Calculated properties

Calculations on Ga7N5P2 [I-4m2] (-1% uniaxial strain along [001]) with GGA-PBEsol yield a density of states within about 0.4 eV of the Fermi level of 0.075 states/eV per atom, an energy relative to the unstrained cell of 0.451 meV/atom and a uniaxial stress, positive in tension of -1.143 GPa.